Simulation summary

Within ωB97M-V//r2SCAN+rVV10 with a CCSD(T) cluster correction, the ligand transfer F* + PCl3 → Cl* + PFCl2, which hands Cl to a top Si atom (originally bonded to 3 O and 1 F) on α-cristobalite SiO₂(101) with 4.9 × 10¹⁴ F atoms per cm² (lateral cell area of 1.63 nm²) (remark: not checked against measurements) is found to have an adsorption energy before reaction (negative if bound) of -0.35 eV, a reaction energy from the separated reactants to the separated products of 0.25 eV, a reaction energy before product desorption, relative to the separated reactants of 0.02 eV and an energy to desorb the gaseous product of 0.23 eV.